Crystal  System  Theory  Remark  Result
gas-phase insertion pathway from AlH(CH3)2 + SiF2 to Al(SiHF2)(CH3)2  -  CCSD(T)//ωB97X-D3(BJ)  -  reaction enthalpy ΔHr (298 K) -118.9 kJ mol⁻¹
gas-phase protolysis Cu(Me-amd) + N2H4 → Cu(NH2NH) + HMe-amd  HMe-amd: N,N'-dimethylacetamidine, Me-amd: N,N'-dimethylacetamidinate  ωB97M-V//ωB97X-D3(BJ)  this method missed its lab check on transition metals' reaction enthalpies  reaction enthalpy ΔHr (298 K) 70.1 kJ mol⁻¹; reaction Gibbs energy ΔrG at 100 °C and 1 bar 63.1 kJ mol⁻¹; reaction Gibbs energy ΔrG at 200 °C and 1 bar 60.7 kJ mol⁻¹; reaction Gibbs energy ΔrG at 300 °C and 1 bar 58.2 kJ mol⁻¹; reaction Gibbs energy ΔrG at 400 °C and 1 bar 55.7 kJ mol⁻¹
gas-phase reaction WCl5 + B(OH)(OSiH3)2 → W(OB(OSiH3)2)Cl4 + HCl  second reactant: a molecular model of boron's hydroxyl; surface modeled: silica  PW6B95-D3(BJ)//ωB97X-D3(BJ)  not checked against measurements; strong spin-orbit coupling is left out  reaction enthalpy ΔHr (298 K) -18.5 kJ mol⁻¹
gas-phase reaction BiH2(OEt) → BiH + EtOH  -  r2SCAN-D4//PBE0-D3(BJ)  not checked against measurements; spin-orbit coupling is treated only roughly  ΔrH(298 K) 7.0 kJ mol⁻¹
gas-phase reaction Si(OCH3)3(CH2CH2CH3) + cyclo[OSiH2OSiH2OSiH2] → Si(OCH3)2(CH2CH2CH3)(OSiH2OSiH2OSiH2OCH3)  second reactant: a molecular model of a siloxane ring of three Si; surface modeled: silica  PBE0-D3(BJ)//ωB97X-D3(BJ)  not checked against measurements  reaction enthalpy ΔHr (298 K) -55.4 kJ mol⁻¹
gas-phase reaction AlBr3 + NH3 → AlBr2(NH2) + HBr  -  ωB97M-V//PBE0-D3(BJ)  not checked against measurements  ΔrH(298 K) 49.5 kJ mol⁻¹; reaction Gibbs free energy at 298 K and 1 bar 48 kJ mol⁻¹; reaction Gibbs free energy at 500 K and 1 bar 45 kJ mol⁻¹; reaction Gibbs free energy at 700 K and 1 bar 42 kJ mol⁻¹
gas-phase ligand-exchange reaction IrF6 + Si2H6 → IrHF5 + SiH3SiH2F  -  PBE0-D3(BJ)//ωB97X-D3(BJ)  not checked against measurements; strong spin-orbit coupling is left out  reaction enthalpy ΔHr (298 K) -122.2 kJ mol⁻¹
gas-phase reaction WCl5 + NH3 → WCl4(NH2) + HCl  -  PBE0-D3(BJ)  not checked against measurements; spin-orbit coupling is treated only roughly  ΔrH(298 K) -16.9 kJ mol⁻¹; ΔS_rxn at 298 K and 1 bar -4 J/(mol K)
the gas-phase reaction Zr(iPr)(NMe2)3 → ZrH(NMe2)3 + propene  -  CCSD(T)//PBE0-D3(BJ)  not checked against measurements  ΔrH(298 K) 96.4 kJ mol⁻¹
gas-phase reaction Al(N(CH3)2)(C2H5)2 → Al(N(CH3)2)(C2H5)(CH2) + CH3  -  PBE0-D3(BJ)  not checked against measurements  heat of reaction, ΔH, at 298 K 336.0 kJ mol⁻¹; ΔS_rxn (298 K, 1 bar) 162 J/(mol K)
gas-phase reaction HfF4 + NH3 → HfF3(NH2) + HF  -  r2SCAN-D4//PBE0-D3(BJ)  not checked against measurements  ΔrH(298 K) 109.4 kJ mol⁻¹
gas-phase reaction SiCl(CH3)3 + Si(OH)2(OSiH3)2 → Si(CH3)3(OSi(OH)(OSiH3)2) + HCl  second reactant: a molecular model of a geminal silanol; surface modeled: silica  ωB97M-V//ωB97X-D3(BJ)  not checked against measurements  reaction enthalpy ΔHr (298 K) -19.0 kJ mol⁻¹; reaction Gibbs energy ΔrG at 100 °C and 1 bar -8.1 kJ mol⁻¹; reaction Gibbs energy ΔrG at 200 °C and 1 bar -4.0 kJ mol⁻¹; reaction Gibbs energy ΔrG at 300 °C and 1 bar 0.3 kJ mol⁻¹; reaction Gibbs energy ΔrG at 400 °C and 1 bar 4.7 kJ mol⁻¹
gas-phase reaction CH3NHCN → CH3NCN + H  -  r2SCAN-D4//PBE0-D3(BJ)  not checked against measurements  heat of reaction, ΔH, at 298 K 348.2 kJ mol⁻¹
the gas-phase reaction Al(CH3CH(CH2)CH3)2F → Al(CH3CH(CH2)CH3)2 + F  -  optB88-vdW//PBE0-D3(BJ)  not checked against measurements  heat of reaction, ΔH, at 298 K 670.7 kJ mol⁻¹
gas-phase reaction As(NEt2)3 → AsH(NEt2)2 + EtN=CHMe  -  PBE0-D3(BJ)  not checked against measurements  ΔrH(298 K) 81.8 kJ mol⁻¹; ΔS_rxn at 298 K and 1 bar 205 J/(mol K)
gas-phase reaction Co(acac)3 → Co(acac)2 + acac  acac: acetylacetonate  rev-vdW-DF2//PBE0-D3(BJ)  not checked against measurements  heat of reaction, ΔH, at 298 K 293.7 kJ mol⁻¹
gas-phase reaction SnMe3(OMe) → SnHMe3 + HCHO  -  r2SCAN-D4//PBE0-D3(BJ)  not checked against measurements  ΔrH(298 K) 124.9 kJ mol⁻¹
gas-phase reaction HfI4 → HfI3 + I  -  r2SCAN-D4//PBE0-D3(BJ)  not checked against measurements  heat of reaction, ΔH, at 298 K 349.9 kJ mol⁻¹
the gas-phase protolysis ZrCl4 + HI → ZrCl3I + HCl  -  r2SCAN-D4//ωB97X-D3(BJ)  the same calculation in ωB97M-V missed its lab check on transition metals' reaction enthalpies  reaction enthalpy ΔHr (298 K) 14.9 kJ mol⁻¹
gas-phase reaction NHNH → H2 + N2  -  r2SCAN-D4//PBE0-D3(BJ)  not checked against measurements  heat of reaction, ΔH, at 298 K -181.7 kJ mol⁻¹
gas-phase reaction SiCl3(NHiPr) → SiCl3(NH2) + propene  -  ωB97M(2)//PBE0-D3(BJ)  not checked against measurements  ΔrH(298 K) 75.9 kJ mol⁻¹
gas-phase reaction Zn(nPr)Cl → ZnHCl + propene  -  PBE0-D3(BJ)  not checked against measurements  ΔrH(298 K) 109.5 kJ mol⁻¹; ΔS_rxn at 298 K and 1 bar 145 J/(mol K)
gas-phase reaction CH3CH2SH + SiH(NH2)3 → H2 + Si(NH2)3(SCH2CH3)  second reactant: a molecular model of a hydride on nitride; surface modeled: silicon nitride  PW6B95-D3(BJ)//ωB97X-D3(BJ)  not checked against measurements  reaction enthalpy ΔHr (298 K) -57.0 kJ mol⁻¹
gas-phase ligand-exchange reaction ScBr3 + Zn(C2H5)2 → Sc(C2H5)Br2 + Zn(C2H5)Br  -  CCSD(T)//ωB97X-D3(BJ)  not checked against measurements  reaction enthalpy ΔHr (298 K) 23.8 kJ mol⁻¹